Simulation summary

We ran DFT (r2SCAN) on YPtSn (P-62m, no. 189) and found that its ΔEf is -1.20 eV/atom. When Pb3SnSe2Te2 (P4mm, no. 99) is calculated with hybrid DFT (HSE06), the calculated maximum bandgap in the neighbourhood of the Fermi energy is 0.292 eV and the calculated HOMO-LUMO gap is 0.292 eV.